DFT results

- a-In–Ga–Zn–O with cation ratio In:Ga:Zn = 1:2:1, O atom (bonded to 2 Ga and 1 Zn; 2.99 Å from the defect) at an O vacancy holding one H (charge +1; as H on metal; the missing O was bonded to 1 In and 2 Ga; nearest metals Ga at 1.8 Å, Ga at 2.2 Å, In at 3.3 Å, In at 3.4 Å and Ga at 3.5 Å): DFT (r2SCAN) (remark: such values missed their lab check; a learned potential made the glass) ¹⁷O C_Q 3.97 MHz, EFG tensor asymmetry 0.46
- a-In–Ga–Zn–O with cation ratio In:Ga:Zn = 3:1:1, O atom (bonded to 1 In and 2 Ga; to 2 In and 2 Ga without the defect; 3.23 Å from the defect) at an O vacancy (charge 0; the missing O was bonded to 2 In and 1 Ga; nearest metals In at 1.4 Å, Ga at 1.8 Å, In at 2.9 Å, In at 3.3 Å and Zn at 3.5 Å): DFT (r2SCAN) (remark: such values missed their lab check; a learned potential made the glass; includes a lasting rearrangement of the glass) ¹⁷O C_Q 5.16 MHz, EFG tensor asymmetry 0.22